non-crystalline Si<sub>3</sub>N<sub>4</sub> with 4.3 surface NH<sub>2</sub> and 4.3 surface NH per square nanometer, tetrakis(dimethylamido)hafnium adsorbed on a full inhibitor layer of CF3COOH (bound by CF3COOH + NH2* → C2O2F3* + NH3; 3.4 per nm²), 1.16 nm² of surface per supercell; r2SCAN+rVV10 (remark: one patch of a glass that a learned potential made; the slab has a lower form); shortest distance from the molecule's Hf to an inhibitor's F: 3.19 Å; height of the precursor's Hf above the undisturbed layer's top heavy atom: 0.5 Å; net Bader charge of the adsorbed molecule: 0.14 e